DFT results

hexagonal close-packed lanthanum, ε_biax = +3% in the (0001) plane by r²SCAN (remark: doubtful) → density of states within about 0.2 eV of the Fermi level 1.474 states/eV per atom